Formula  Symmetry  Method  E_f [eV/atom]
AlZnGd  P63/mmc  r2SCAN meta-GGA  -0.48